Simulation summary

When A15 Ta₃Pt is calculated with WC, the density of states within about 0.2 eV of the Fermi energy is 1.247 states/eV per atom.
When YCuSn (P6₃mc) (on the lattice of YAuSn) is calculated with GGA-PBEsol, the lowest ω_opt(Γ) (< 0 if imaginary) is 85.95 cm⁻¹.
When silver fluoride (P6₃/mmc) is calculated with r²SCAN, the unit-cell edge length a is 3.155 Å, the c-axis lattice parameter is 6.576 Å, the D_calc is 7.434 g/cm³ and the avg. NN distance rNN is 2.454 Å. Experimentally, AgF (rock salt (B1), Fm-3m) has a density of 7.076 g/cm³.
When Ti₂NbAl₉ (Fmmm) is calculated with BEEF-vdW, the bulk modulus is 115 GPa.